CuAl2-type iron digermanide, 3 GPa by r2SCAN -> net magnetization 0.51 Bohr magnetons per atom
NaLiCuPS4 (I-4) by r2SCAN -> me* 1.40 m0